Crystal	Symmetry	Theory	Remark	Formation energy from the elements [eV/atom]
trigonal Ta<sub>3</sub>TiC<sub>2</sub>Sn<sub>2</sub>	P3m1	TM	-	-0.60
Mg2AgInSe4	Cm	HSE06	-	-0.96
monoclinic Pd<sub>2</sub>Al	C2/m	PBEsol	-	-0.71
rhombohedral K<sub>3</sub>TaSeTe<sub>3</sub>	R3m	N12	doubtful: it includes the strain energy of another functional's geometry	-0.75
half-Heusler NbIrGe	-	PET-MAD-S 1.6 (machine-learned potential)	-	-0.67
LaY2F3At6	Cm	PET-MAD-S 1.6+D3(BJ) (machine-learned potential)	-	-2.47
CuAl3	Pm-3m	HSE06	doubtful: it includes the strain energy of another functional's geometry	-0.03
rhombohedral SbGa<sub>3</sub>P<sub>3</sub>As	R3m	PET-OMat-S (machine-learned potential)	-	-0.17
tetragonal ordered Hg<sub>0.5</sub>Zn<sub>0.5</sub>Se	P-4m2	LDA	-	-0.43
monoclinic K<sub>4</sub>AuHCl<sub>2</sub>	P2/m	PBEsol+D3	-	-1.05
rhombohedral ordered AlP<sub>0.4</sub>As<sub>0.4</sub>Sb<sub>0.2</sub>	R3m	LDA	-	-0.45
cubic KLi<sub>2</sub>P	Fm-3m	PBEsol+D3	-	-0.47
monoclinic ordered Sn<sub>0.5</sub>Ge<sub>0.5</sub>	Cm	optB86b-vdW	-	0.15
InB3Sb4	Cm	OFR2	doubtful: it includes the strain energy of another functional's geometry	0.37
tetragonal Ti<sub>2</sub>TaSn	P4/mmm	PBEsol	-	-0.31
trigonal ordered Ge<sub>0.4</sub>Sn<sub>0.6</sub>S<sub>0.8</sub>Se<sub>1.2</sub>	P3m1	BEEF-vdW	-	-0.25